DFT results

NH$_3$* on Ru(10$\bar{1}$1), 0.93 nm² cell | r²SCAN+rVV10//rev-vdW-DF2 (remark: at best metastable in rev-vdW-DF2) | mean adsorption energy per adsorbate (negative if bound) (7.6 per nm²) -0.76 eV